DFT results

r2SCAN gives RbLiF2 (C2/c) a formation energy of -3.0 eV/atom.

HSE06 gives NaMn2ScO6 (Pmc21) a computed least direct gap of 2.54 eV.

r2SCAN gives EuOs<sub>4</sub>P<sub>4</sub>Sr (P4/mmm) a density of 10.24 g/cm³, an energy above competing phases of 1 meV/atom, a cohesive energy of 5.77 eV/atom and a states at Fermi level of 0.37 per eV per atom.

GW (G0W0 from r2SCAN) gives BeF<sub>6</sub>MgNa<sub>2</sub> (Fm-3m) a computed band gap of 12.1 eV.

r2SCAN predicts that F<sub>8</sub>Na<sub>2</sub>Pu (I4/mmm) has a net magnetic moment of 0.2 μB/atom.

PBE predicts that TlCdI3 (Pnma) has a volume of 40 Å³/atom.

r2SCAN predicts that Al<sub>3</sub>Ca<sub>3</sub>Sr<sub>2</sub> (I4cm) has a computed band gap of 0.0 eV.

r2SCAN gives BaC<sub>2</sub>CaO<sub>6</sub> (P-6c2) a computed least direct gap of 4.71 eV.